First-principles data

Sc<sub>2</sub>Sb<sub>2</sub>SeTe<sub>5</sub>(010) slab (space group Cm, #8), 8.0 Å thick film / DFT-HSE06 (remark: doubtful: the step to a band edge, which was taken from another method's bands, may not hold here) / calculated smallest valence-to-conduction band gap at the same k-point 0.743 eV
Cu2Sb (space group P4/nmm) / r²SCAN+SOC / average DOS within approximately ±0.2 eV of the Fermi level 0.293 states/eV per atom
CsKF<sub>2</sub> (space group P4/mmm, #123) / DFT (LDA) (remark: doubtful: it includes the strain energy of another functional's geometry) / excess enthalpy over a mechanical mixture of Fm-3m CsF and Fm-3m KF 62.58 meV/atom
K<sub>3</sub>Na<sub>3</sub>B<sub>2</sub>S<sub>6</sub> (space group P-1, #2), neutral B<sub>S</sub> center (site 1 of 3), 28 atoms/cell / DFT-PBEsol / total spin moment per cell 1 Bohr magnetons / highest spin magnetic moment among all atomic sites 0.075 Bohr magnetons
Co<sub>4</sub>HfZrSiGe<sub>3</sub> (space group Amm2, #38) / WC / average DOS within approximately ±0.4 eV of the Fermi level 0.686 states/eV per atom / excess enthalpy over a mechanical mixture of Cmmm Co<sub>4</sub>HfZrSi<sub>4</sub> and Cmmm Co<sub>4</sub>HfZrGe<sub>4</sub> -0.345 meV/atom
B<sub>4</sub>SbAs<sub>3</sub> (space group P-43m, #215) / AM05 / bulk elastic modulus 128 GPa
Si<sub>3</sub>GeC<sub>2</sub> (space group P2<sub>1</sub>, #4) / SevenNet-l3i5 (machine-learned potential) / volume 14.6 Å^3/atom
hafnium titanate(001) slab (space group P2/c, #13), 10.2 Å thick film / r²SCAN+D3(BJ)-ATM (remark: doubtful: it includes the strain energy of another functional's geometry) / surface energy 1.64 J/m2
Pb2SO5 (space group C2/m) / DFT-PBEsol / hole effective mass m<sub>h</sub>* harmonically averaged over directions 1.929 m_0
HfSSe (space group P-6m2, #187), neutral V<sub>Hf</sub> center (next to 6 Se), 24 atoms/cell / PBE+D3(BJ) / average DOS within approximately ±0.4 eV of the Fermi level 0.297 states/eV per atom
BC17, sheet / RPBE / work function φ 5.28 eV
LiAgCl2 (space group C2/m), Na substituting for Li, 1 in 8 / DFT-r2SCAN / calculated widest DOS gap near the Fermi level E<sub>F</sub> 2.606 eV / calculated energy of the lowest unoccupied state relative to the highest occupied state 2.606 eV